Computed values

triclinic TaWMo4P6 (P1, no. 1), neutral V_Mo defect (site 4 of 4), 36-atom cell by HSE12s → electronic DOS in a window of about ±0.4 eV centered on the Fermi energy 0.337 states/eV per atom
chalcopyrite copper thiogallate (I-42d, no. 122) by r2SCAN → a-axis length 5.320 Å, cell length c 10.50 Å [measured: a = 5.36, c = 10.49 Å (chalcopyrite, 298 K)]
orthorhombic ordered In0.875Al0.125P0.125As0.875 (Pmm2, no. 25), neutral V_As defect (site 2 of 7), 32-atom cell, from the pure elements by PBEsol → E_form 2.07 eV
tetragonal LiCaAs(001) slab (P4/nmm, no. 129), 13.7 Å film by r2SCAN → computed lowest direct bandgap 1.326 eV
Mo2Sb3 (C2/m), (100) surface, 17.8 Å film by PBEsol → WF 4.81 eV
rhombohedral Rb2ScAgF6 (R-3, no. 148) by PBEsol → cell volume per atom 16.9 Å3/atom
monoclinic pentavanadium octasulfide (C2/m, no. 12), Rh_S defect (site 1 of 3), 1 in 16 by SevenNet-l3i5 (machine-learned potential) → substitution energy E_sub 2.08 eV
hexagonal CrIr (P-6m2, no. 187) by PET-OMat-S (machine-learned potential) → heat of formation -0.14 eV/atom